Simulation summary

crystal; case; method; remark; O 1s BE (vs. E_vac of the adsorbate-free surface, one-point calibration to experiment) [eV]; O 1s BE shift from the substrate signal [eV]
hydroxylated α-cristobalite SiO2(101) (single silanols, 4.9 OH/nm²); "O atom (in a molecule with no bond to the surface; bonded to C; accepting 2 H bonds from O) of intact adsorbed EtCOOH, adsorbed at an areal density of 0.61/nm²"; HSE06 ΔSCF on r2SCAN+rVV10 geometries; its lab check passed, but had no case like this; 537.97; 0.02